formula	symmetry	case	functional	remark	E_f [eV atom⁻¹]
Bi2SbGaTe6	Cm	-	LDA	doubtful: it includes the strain energy of another functional's geometry	-0.16
trigonal ZnZr₂Cu₃	P3̄m1	-	LDA	doubtful: it includes the strain energy of another functional's geometry	-0.18
monoclinic SnTiS₂Se₂	C2/m	-	optB88-vdW	doubtful: it includes the strain energy of another functional's geometry	-0.85
InAl2GaO6	R3	-	PBEsol	-	-2.39
CdZn3O4	P3m1	-	PBE+D3(BJ)	doubtful: it includes the strain energy of another functional's geometry	-1.28
monoclinic WMoHf₂O₁₀	Cm	-	PBE	doubtful: it includes the strain energy of another functional's geometry	-2.58
In2TeS	-	sheet	PBEsol	-	-0.38
monoclinic ordered SnS₀.₂₅Se₁.₇₅	Pm	nanosheet, 1 monolayer	PBE+D3(BJ)	-	-0.29